Simulation summary

Compound, Symmetry, Functional, Remark, Formation energy [eV per atom]
MgZnGe2O6, Cm, revPBE, doubtful: it includes the strain energy of another functional's geometry, -1.63